Calculated properties

crystal & space group & system & theory & mean distance from Ge to its 4 nearest neighbours [Å] \\
\hline
La2ZrTiSiGe & P2221 & 1 + 1 superlattice & r2SCAN & 2.808 \\
SnGaPtBaGe & Aem2 & m/n superlattice, m = 1, n = 1 & r2SCAN & 2.681 \\